Computed values

* trigonal BaCu2Se2 in No. 164, constrained to the SrCu2Se2 lattice: HISS+SOC (remark: without LO-TO splitting) highest Γ-point phonon frequency 207 1/cm
* monoclinic InGa2AlSb4 in No. 12: DFT-PBEsol (remark: without LO-TO splitting) highest Γ-point phonon frequency 221 1/cm